phonons at Γ and the response to a field (r2SCAN+rVV10) gives ZnInSbTe (R3m) a static permittivity, as AMSET was given it of 13.4 and a polar phonon's effective energy of 22 meV.
phonons at Γ and the response to a field (r2SCAN) predicts that AgAlSnSe4 (I-4) has a static permittivity, as AMSET was given it of 9.6 and a polar phonon's effective energy of 22 meV.
phonons at Γ and the response to a field (r2SCAN) predicts that CaMgS2 (R-3m) has a static permittivity, as AMSET was given it of 12.7 and a polar phonon's effective energy of 47 meV.
phonons at Γ and the response to a field (r2SCAN+rVV10) gives ordered ZnTe0.5Se0.5 (P-4m2) (temperature: 300, bands: hse06, carriers: electrons, doping: 19) a static permittivity, as AMSET was given it of 10.0 and a polar phonon's effective energy of 28 meV.